Relaxed structures from a DFT study of H2 adsorbed on Si-terminated PtSi(011) (axes b < a < c) precovered with 12.7 Pt per nm²

They can include metastable forms and reference structures, such as a clean host or a free molecule. Learned potentials proposed many of the starting structures, and made any amorphous part.

A slab (H2Pt68Si48), relaxed in rev-vdW-DF2 with the first 48 atoms held:
118
Lattice="13.2958 0 0 -5.9615 11.8844 0 0 0 25" pbc="T T F"
Si 6.135 1.099 6
Si 12.101 1.52 6
Si 1.321 4.07 6
Si 7.286 4.491 6
Si -3.494 7.041 6
Si 2.472 7.462 6
Si 4.988 10.012 6
Si -2.342 10.433 6
Pt 3.877 0.831 6.859
Pt 8.06 2.352 6.859
Pt -0.938 3.802 6.859
Pt 3.245 5.323 6.859
Pt 7.544 6.773 6.859
Pt -1.569 8.294 6.859
Pt 2.729 9.744 6.859
Pt 6.912 11.265 6.859
Pt 10.164 0.376 7.21
Pt 1.167 1.826 7.21
Pt 5.35 3.347 7.21
Pt 9.648 4.797 7.21
Pt 0.535 6.318 7.21
Pt 4.834 7.768 7.21
Pt -4.279 9.289 7.21
Pt 0.019 10.739 7.21
Si 7.906 0.108 8.069
Si 10.422 2.658 8.069
Si 3.091 3.079 8.069
Si 5.607 5.629 8.069
Si -1.723 6.051 8.069
Si 0.793 8.601 8.069
Si 6.758 9.022 8.069
Si -4.021 11.572 8.069
Si 4.608 0.151 9.099
Si 7.124 2.701 9.099
Si -0.206 3.122 9.099
Si 2.31 5.672 9.099
Si 8.275 6.093 9.099
Si -2.505 8.643 9.099
Si 3.461 9.065 9.099
Si 5.977 11.615 9.099
Pt 0.567 0.984 9.958
Pt 4.866 2.433 9.958
Pt 9.049 3.955 9.958
Pt 0.051 5.405 9.958
Pt 4.234 6.926 9.958
Pt 8.533 8.376 9.958
Pt -0.58 9.897 9.958
Pt 3.719 11.347 9.958
Pt 6.976 0.473 10.231
Pt 2.169 3.429 10.239
Pt -2.655 6.411 10.228
Pt 5.831 9.384 10.233
Pt 11.151 1.974 10.265
Pt 6.337 4.945 10.261
Pt 1.523 7.916 10.261
Pt -3.292 10.892 10.273
Si -1.918 4.252 11.145
Si 6.563 7.222 11.139
Si 1.749 10.196 11.14
Si 2.924 1.267 11.198
Si 8.91 1.687 11.204
Si 4.093 4.654 11.208
Si -0.72 7.626 11.199
Si 7.758 10.604 11.215
Si 5.605 1.759 12.202
Si 0.79 4.706 12.198
Si 9.268 7.702 12.205
Si 4.458 10.665 12.204
Si -0.411 1.254 12.34
Si 8.07 4.231 12.349
Si 3.257 7.193 12.344
Si -1.565 10.176 12.343
Pt 1.567 2.473 12.82
Pt 10.043 5.461 12.808
Pt 5.23 8.43 12.81
Pt 0.412 11.41 12.804
Pt 10.522 1.101 12.983
Pt 5.703 4.083 12.981
Pt 0.893 7.034 12.973
Pt -3.919 10.031 12.993
Pt 7.337 6.513 13.248
Pt 2.529 9.469 13.242
Pt 7.804 2.021 13.267
Pt -1.145 3.529 13.253
Pt 2.977 4.986 13.27
Pt -1.834 7.951 13.256
Pt 6.647 10.932 13.282
Pt 3.709 0.593 13.385
Si -0.357 5.606 14.525
Si 8.11 8.592 14.532
Si 3.321 11.549 14.536
Si 4.475 2.667 14.555
Pt -1.119 10.212 14.845
Pt 0.005 1.307 14.887
Pt 8.533 4.275 14.885
Pt 3.699 7.251 14.877
Si 2.19 0.494 15.378
Si 10.741 3.478 15.439
Si 5.92 6.459 15.421
Si 1.105 9.42 15.364
Pt 2.308 2.918 15.516
Pt -2.5 5.884 15.521
Pt 5.959 8.854 15.529
Pt 1.166 11.827 15.478
Pt 6.52 2.676 15.644
Pt 9.254 1.747 15.697
Pt 4.424 4.741 15.699
Pt 1.69 5.657 15.667
Pt -0.381 7.697 15.672
Pt -3.127 8.617 15.653
Pt -5.227 10.646 15.731
Pt 5.352 11.591 15.697
Pt 8.174 6.706 15.943
Pt -0.304 3.743 15.955
Pt 3.346 9.674 15.952
Pt 4.426 0.722 16.075
H 4.865 0.367 17.747
H 4.459 1.151 17.776

A slab (H2Pt68Si48), relaxed in rev-vdW-DF2 with the first 48 atoms held:
118
Lattice="13.2958 0 0 -5.9615 11.8844 0 0 0 25" pbc="T T F"
Si 6.135 1.099 6
Si 12.101 1.52 6
Si 1.321 4.07 6
Si 7.286 4.491 6
Si -3.494 7.041 6
Si 2.472 7.462 6
Si 4.988 10.012 6
Si -2.342 10.433 6
Pt 3.877 0.831 6.859
Pt 8.06 2.352 6.859
Pt -0.938 3.802 6.859
Pt 3.245 5.323 6.859
Pt 7.544 6.773 6.859
Pt -1.569 8.294 6.859
Pt 2.729 9.744 6.859
Pt 6.912 11.265 6.859
Pt 10.164 0.376 7.21
Pt 1.167 1.826 7.21
Pt 5.35 3.347 7.21
Pt 9.648 4.797 7.21
Pt 0.535 6.318 7.21
Pt 4.834 7.768 7.21
Pt -4.279 9.289 7.21
Pt 0.019 10.739 7.21
Si 7.906 0.108 8.069
Si 10.422 2.658 8.069
Si 3.091 3.079 8.069
Si 5.607 5.629 8.069
Si -1.723 6.051 8.069
Si 0.793 8.601 8.069
Si 6.758 9.022 8.069
Si -4.021 11.572 8.069
Si 4.608 0.151 9.099
Si 7.124 2.701 9.099
Si -0.206 3.122 9.099
Si 2.31 5.672 9.099
Si 8.275 6.093 9.099
Si -2.505 8.643 9.099
Si 3.461 9.065 9.099
Si 5.977 11.615 9.099
Pt 0.567 0.984 9.958
Pt 4.866 2.433 9.958
Pt 9.049 3.955 9.958
Pt 0.051 5.405 9.958
Pt 4.234 6.926 9.958
Pt 8.533 8.376 9.958
Pt -0.58 9.897 9.958
Pt 3.719 11.347 9.958
Pt 6.974 0.469 10.229
Pt 2.164 3.442 10.233
Pt -2.652 6.415 10.231
Pt 5.837 9.372 10.239
Pt 11.151 1.974 10.261
Pt 6.336 4.95 10.273
Pt 1.522 7.916 10.265
Pt -3.292 10.887 10.261
Si 2.895 1.28 11.139
Si -1.918 4.253 11.139
Si 1.749 10.194 11.145
Si 8.908 1.683 11.199
Si 4.091 4.661 11.215
Si 6.59 7.209 11.197
Si -0.719 7.629 11.204
Si 7.76 10.596 11.208
Si 5.599 1.758 12.206
Si 0.789 4.721 12.204
Si 9.27 7.699 12.203
Si 4.455 10.646 12.198
Si -0.413 1.249 12.344
Si 8.062 4.232 12.343
Si 3.254 7.194 12.34
Si -1.56 10.172 12.349
Pt 1.561 2.486 12.81
Pt 10.039 5.466 12.804
Pt 5.232 8.413 12.82
Pt 0.413 11.401 12.808
Pt 10.519 1.088 12.973
Pt 5.708 4.086 12.993
Pt 0.892 7.041 12.984
Pt -3.927 10.023 12.982
Pt 3.667 0.569 13.247
Pt -1.141 3.524 13.241
Pt 7.793 2.007 13.255
Pt 2.978 4.987 13.282
Pt -1.826 7.961 13.267
Pt 2.52 9.47 13.253
Pt 6.642 10.925 13.27
Pt 7.375 6.533 13.384
Si 4.439 2.648 14.532
Si -0.35 5.605 14.537
Si 3.307 11.546 14.525
Si 8.138 8.608 14.554
Pt 8.506 4.267 14.844
Pt 0.029 1.305 14.876
Pt 3.669 7.246 14.887
Pt -1.099 10.214 14.884
Si 2.25 0.512 15.42
Si 10.73 3.474 15.364
Si 5.854 6.432 15.376
Si 1.108 9.416 15.439
Pt 2.288 2.908 15.53
Pt -2.504 5.881 15.478
Pt 5.971 8.856 15.518
Pt 1.163 11.823 15.522
Pt -3.112 8.615 15.643
Pt 9.243 1.752 15.673
Pt 6.498 2.672 15.652
Pt 4.397 4.701 15.733
Pt 1.682 5.646 15.697
Pt -0.379 7.686 15.699
Pt -5.209 10.68 15.701
Pt 5.353 11.596 15.667
Pt 4.504 0.761 15.941
Pt -0.325 3.729 15.95
Pt 3.36 9.682 15.954
Pt 8.09 6.662 16.073
H 8.541 6.305 17.742
H 8.11 7.076 17.779

A slab (H2Pt68Si48), relaxed in rev-vdW-DF2 with the first 48 atoms held:
118
Lattice="13.2958 0 0 -5.9615 11.8844 0 0 0 25" pbc="T T F"
Si 6.135 1.099 6
Si 12.101 1.52 6
Si 1.321 4.07 6
Si 7.286 4.491 6
Si -3.494 7.041 6
Si 2.472 7.462 6
Si 4.988 10.012 6
Si -2.342 10.433 6
Pt 3.877 0.831 6.859
Pt 8.06 2.352 6.859
Pt -0.938 3.802 6.859
Pt 3.245 5.323 6.859
Pt 7.544 6.773 6.859
Pt -1.569 8.294 6.859
Pt 2.729 9.744 6.859
Pt 6.912 11.265 6.859
Pt 10.164 0.376 7.21
Pt 1.167 1.826 7.21
Pt 5.35 3.347 7.21
Pt 9.648 4.797 7.21
Pt 0.535 6.318 7.21
Pt 4.834 7.768 7.21
Pt -4.279 9.289 7.21
Pt 0.019 10.739 7.21
Si 7.906 0.108 8.069
Si 10.422 2.658 8.069
Si 3.091 3.079 8.069
Si 5.607 5.629 8.069
Si -1.723 6.051 8.069
Si 0.793 8.601 8.069
Si 6.758 9.022 8.069
Si -4.021 11.572 8.069
Si 4.608 0.151 9.099
Si 7.124 2.701 9.099
Si -0.206 3.122 9.099
Si 2.31 5.672 9.099
Si 8.275 6.093 9.099
Si -2.505 8.643 9.099
Si 3.461 9.065 9.099
Si 5.977 11.615 9.099
Pt 0.567 0.984 9.958
Pt 4.866 2.433 9.958
Pt 9.049 3.955 9.958
Pt 0.051 5.405 9.958
Pt 4.234 6.926 9.958
Pt 8.533 8.376 9.958
Pt -0.58 9.897 9.958
Pt 3.719 11.347 9.958
Pt 6.984 0.459 10.239
Pt 2.16 3.44 10.229
Pt -2.65 6.413 10.233
Pt 5.829 9.386 10.23
Pt 11.151 1.974 10.261
Pt 6.337 4.945 10.261
Pt 1.522 7.921 10.273
Pt -3.293 10.887 10.265
Si 2.896 1.28 11.145
Si -1.919 4.251 11.139
Si 6.564 7.225 11.139
Si 8.908 1.683 11.208
Si 4.095 4.654 11.2
Si -0.723 7.632 11.215
Si 1.776 10.18 11.197
Si 7.763 10.6 11.204
Si 5.603 1.734 12.198
Si 0.785 4.731 12.206
Si 9.272 7.694 12.204
Si 4.457 10.672 12.202
Si -0.412 1.259 12.348
Si 8.07 4.221 12.344
Si 3.249 7.204 12.343
Si -1.559 10.166 12.339
Pt 1.561 2.489 12.808
Pt 10.044 5.458 12.809
Pt 5.225 8.438 12.803
Pt 0.419 11.386 12.819
Pt 10.518 1.112 12.982
Pt 5.707 4.062 12.973
Pt 0.896 7.06 12.993
Pt -3.921 10.014 12.984
Pt -1.145 3.541 13.247
Pt 7.342 6.497 13.241
Pt 3.668 0.557 13.253
Pt 7.79 2.014 13.27
Pt 2.98 4.979 13.255
Pt -1.835 7.96 13.282
Pt 6.657 10.933 13.267
Pt 2.562 9.506 13.384
Si 4.457 2.633 14.525
Si -0.372 5.619 14.531
Si 8.136 8.576 14.537
Si 3.327 11.579 14.555
Pt 3.695 7.238 14.844
Pt 0.05 1.301 14.884
Pt 8.513 4.277 14.876
Pt -1.142 10.218 14.886
Si 2.258 0.504 15.438
Si 10.734 3.485 15.42
Si 5.919 6.445 15.364
Si 1.042 9.405 15.376
Pt 2.314 2.91 15.521
Pt -2.523 5.879 15.529
Pt 5.981 8.853 15.476
Pt 1.16 11.829 15.516
Pt 5.372 11.585 15.644
Pt 9.238 1.768 15.699
Pt 6.503 2.684 15.667
Pt 4.432 4.723 15.673
Pt 1.687 5.644 15.652
Pt -0.413 7.673 15.731
Pt -3.129 8.617 15.698
Pt -5.19 10.658 15.697
Pt -0.308 3.732 15.942
Pt 4.51 0.769 15.955
Pt 8.16 6.7 15.951
Pt 3.277 9.632 16.074
H 3.705 9.264 17.746
H 3.317 10.059 17.776

A slab (H2Pt68Si48), relaxed in rev-vdW-DF2 with the first 48 atoms held:
118
Lattice="13.2958 0 0 -5.9615 11.8844 0 0 0 25" pbc="T T F"
Si 6.135 1.099 6
Si 12.101 1.52 6
Si 1.321 4.07 6
Si 7.286 4.491 6
Si -3.494 7.041 6
Si 2.472 7.462 6
Si 4.988 10.012 6
Si -2.342 10.433 6
Pt 3.877 0.831 6.859
Pt 8.06 2.352 6.859
Pt -0.938 3.802 6.859
Pt 3.245 5.323 6.859
Pt 7.544 6.773 6.859
Pt -1.569 8.294 6.859
Pt 2.729 9.744 6.859
Pt 6.912 11.265 6.859
Pt 10.164 0.376 7.21
Pt 1.167 1.826 7.21
Pt 5.35 3.347 7.21
Pt 9.648 4.797 7.21
Pt 0.535 6.318 7.21
Pt 4.834 7.768 7.21
Pt -4.279 9.289 7.21
Pt 0.019 10.739 7.21
Si 7.906 0.108 8.069
Si 10.422 2.658 8.069
Si 3.091 3.079 8.069
Si 5.607 5.629 8.069
Si -1.723 6.051 8.069
Si 0.793 8.601 8.069
Si 6.758 9.022 8.069
Si -4.021 11.572 8.069
Si 4.608 0.151 9.099
Si 7.124 2.701 9.099
Si -0.206 3.122 9.099
Si 2.31 5.672 9.099
Si 8.275 6.093 9.099
Si -2.505 8.643 9.099
Si 3.461 9.065 9.099
Si 5.977 11.615 9.099
Pt 0.567 0.984 9.958
Pt 4.866 2.433 9.958
Pt 9.049 3.955 9.958
Pt 0.051 5.405 9.958
Pt 4.234 6.926 9.958
Pt 8.533 8.376 9.958
Pt -0.58 9.897 9.958
Pt 3.719 11.347 9.958
Pt 6.979 0.481 10.236
Pt 11.132 1.958 10.245
Pt 2.148 3.434 10.223
Pt -3.284 10.873 10.242
Pt 6.351 4.947 10.273
Pt -2.645 6.431 10.257
Pt 1.535 7.922 10.288
Pt 5.814 9.376 10.259
Si 2.913 1.271 11.127
Si -1.914 4.249 11.119
Si 1.758 10.213 11.131
Si 8.879 1.704 11.243
Si 4.073 4.658 11.151
Si 6.541 7.23 11.161
Si -0.707 7.626 11.23
Si 7.767 10.597 11.163
Si 5.56 1.713 12.243
Si 9.279 7.596 12.212
Si 4.424 10.655 12.238
Si 8.037 4.276 12.327
Si 0.773 4.681 12.267
Si 3.273 7.231 12.293
Si -0.434 1.23 12.36
Si -1.498 10.109 12.381
Pt 1.59 2.428 12.791
Pt 10.071 5.414 12.829
Pt 0.456 11.398 12.824
Pt 5.641 4.023 12.944
Pt 5.217 8.418 12.936
Pt -3.925 9.866 12.916
Pt 10.484 1.047 12.951
Pt 0.921 6.983 12.973
Pt 3.676 0.412 13.179
Pt -1.116 3.461 13.175
Pt 3.028 5.013 13.235
Pt 2.57 9.547 13.222
Pt 6.656 10.888 13.213
Pt 7.761 2.101 13.294
Pt 7.334 6.559 13.258
Pt -1.725 7.93 13.35
Si 7.863 8.659 14.545
Pt 4.849 6.507 14.791
Pt -0.048 1.497 14.899
Si 4.507 3.268 14.864
Pt 8.635 4.318 14.9
Pt -1.116 10.347 14.916
Si -0.114 6.49 15.092
Si 2.21 0.658 15.179
Si 3.212 10.916 15.246
Si 10.892 3.542 15.318
Pt 7.103 0.109 15.499
Pt 9.385 1.719 15.453
Pt 2.263 3.045 15.526
Pt -2.42 6.018 15.524
Pt -3.28 8.814 15.529
Pt 5.339 11.663 15.53
Pt -0.163 4.201 15.645
Pt 2.126 5.971 15.593
Pt 5.768 8.979 15.593
Pt -5.238 10.846 15.616
Pt 4.488 1.087 15.705
Pt 2.916 8.568 15.722
Pt 6.616 2.858 15.883
Pt 8.261 6.768 15.956
Si 6.473 5.263 16.06
Si 0.904 9.669 16.065
Pt -0.813 8.172 16.493
Pt 4.273 4.668 16.67
H 5.588 8.511 17.265
H 5.951 9.34 17.284
